Calculated properties

[r²SCAN+rVV10] amorphous phase of Hf₂Si₂O₅N₂, reaction Hf-O + H2 → Hf-H + H-O of one molecule with one Hf-O bond, at one 2.11 Å bond picked for a low product, with the attacked Hf bonded to 4 O and 2 N, and the leaving O to 3 Hf at angles of 91° and 122° to the bond (remark: this method missed its lab check on reaction energies; a learned potential made the glass; other bonds change too; the search is unsure in glasses with a metal): energy of reaction from the separated gas molecule and glass, negative when energetically favored = -0.28 eV
[r²SCAN+rVV10] polar orthorhombic (Pca21) HfO2 with Y on 3.12% of the cation sites and P on 3.12% of the cation sites, stress-free, one quasi-random Hf30YPO64 cell, uniform polarization reversal with oxygen crossing the cation planes, through Pbcm: mean anion displacement between the two polarization states, relative to the cations = 0.750 Å, effective charge per anion over the polarization reversal path = -2.06 e
[r²SCAN+rVV10//rev-vdW-DF2] the reaction Ni(Me-amd)* → Ni* + Me-amd* on Si-terminated NiSi2(111) precovered with 5.2 CH3 per nm², 1.15 nm² cell, Me-amd: N,N'-dimethylacetamidinate (remark: this method puts whole depositions too far uphill): energy of reaction with all species adsorbed separately = 0.18 eV
[HSE] rhombohedral LaAlO3 (R-3c), Ti on Al's site, in its lowest form at each charge (remark: rough, as the host's stress is far from linear; the supercell may bias an open shell's anisotropy; not checked against measurements): ε(+1/0) − E_VBM at ΔV/V = -1.5% (hydrostatic) = 4.128 eV, ε(+1/0) − E_VBM at ΔV/V = +1.5% (hydrostatic) = 4.000 eV, (+1/0) charge transition level above the VBM at +2% biaxial strain in the (001) plane = 3.733 eV, thermodynamic transition level (+1/0) relative to the valence band maximum, uniaxial stress along [100] giving -1% strain, energetically preferred orientation = 3.989 eV, thermodynamic transition level (+1/0) relative to the valence band maximum, uniaxial stress along [100] giving +1% strain, energetically preferred orientation = 4.008 eV